Calculations on a Cr atom (in CrHO3; bonded to 3 O, and to O of the surface) of the adsorbed product of the step O-CrO2Cl* + H2O → O-CrO2(OH)* + HCl (earlier: CrO2Cl2 binds at O-H and loses Cl as HCl) on (101) face of alpha-cristobalite SiO2 carrying 4.9 hydroxyls per square nanometre as single silanols (coverage 0.61 per nm²) with r2SCAN on r2SCAN+rVV10 geometries (remark: the product may have lower forms; less sure, as electrons probably drifted into a level that the hole pulls down) yield a Bader charge on Cr in the core-hole state, including the charge of the hole of 1.91 e and a ΔN_Bader of the adsorbate (core-hole state minus ground state, overestimates charge transfer) of 0.43.